DFT results

At the revPBE level, Mn6PbGe in P4/mmm (remark: not the ground state) shows a net moment of 1.76 μB per atom.
At the GGA-PBE level, ordered Ga0.75Al0.25P0.25As0.75 in Amm2 (-0.8% strain applied along the [010] axis) shows a volume of 22.8 Å³ per atom.